- aqueous [MgF(H2O)5]⁺, octahedral, singlet: B3LYP-D4/C-PCM with 12 explicit outer waters average first-shell Mg–F distance 1.986 Å, average Mg–Ow bond distance 2.115 Å, no. of H-bonds donated to outer H₂O 10, count of accepted hydrogen bonds from outer-sphere water 6